Nb2IrB2 (Immm) by r²SCAN => bare intraband plasma frequency ħω_p 4.46 eV, lowest principal unscreened plasma frequency 3.77 eV, lowest plasmon energy 22.52 eV, absorptance averaged over the solar spectrum in the opaque limit 40 %, fraction of daylight transmitted by a 10-nm-thick film 20 %, hyperbolic bandwidth 0.00 eV
Pt<sub>3</sub>Cu<sub>2</sub>Ag (P-3m1) by r²SCAN => N(E<sub>F</sub>) including spin-orbit coupling 0.40 per eV per atom
TiFeC (P-62m) by r²SCAN => Ti 3d contribution to N(E<sub>F</sub>) in states per eV per Ti atom 0.54, Fe 3d contribution to N(E<sub>F</sub>) in states per eV per Fe atom 0.58, C 2p contribution to N(E<sub>F</sub>) in states per eV per C atom 0.15
SrPtOsO<sub>6</sub> (P312) by r²SCAN => cell volume per atom 14.1 Å3/atom
Ca2MgNi3Ge4 (P-4m2) by r²SCAN => electric field gradient V<sub>zz</sub> at Ca 1.29 ×10²¹ V/m², electric field gradient asymmetry η at the calcium nucleus 0.14, magnitude of the Ca quadrupole coupling constant 1.28 MHz, highest nuclear quadrupole resonance frequency of calcium 0.273 MHz, electric field gradient V<sub>zz</sub> at Mg -0.05 ×10²¹ V/m², electric field gradient asymmetry η at the magnesium nucleus 0.00
CH6Cl6N3Sb (P21/c) by r2SCAN+rVV10 => cell volume per atom 16.4 Å3/atom
TlCu2AsBr6 (R-3) by HSE => theoretical minimum direct band gap 2.56 eV, theoretical band gap with SOC 2.41 eV, theoretical lowest direct bandgap including spin-orbit interaction 2.41 eV
Sc<sub>2</sub>Pd<sub>4</sub>Au<sub>3</sub> (C2/m) by r²SCAN => average atomic basin volume of scandium from Bader analysis 10.0 Å³, average atomic basin volume of palladium from Bader analysis 17.6 Å³, average atomic basin volume of gold from Bader analysis 19.7 Å³
Y<sub>6</sub>AtO<sub>12</sub> (R-3) by r²SCAN => average atomic basin volume of yttrium from Bader analysis 12.6 Å³, average atomic basin volume of astatine from Bader analysis 13.3 Å³, average atomic basin volume of oxygen from Bader analysis 14.9 Å³
Ca3Zn2Si2 (C2/m) by r²SCAN => first-neighbor distance r(Zn–Si) 2.48 Å, first-neighbor distance r(Ca–Zn) 3.00 Å
CH5N3 (P212121) by r2SCAN+rVV10 => cell volume per atom 8.2 Å3/atom
ScRu<sub>2</sub>RhC (P4/mmm) by r²SCAN => absorptive part ε<sub>2</sub> of the interband dielectric function averaged from 800 to 2500 nm 19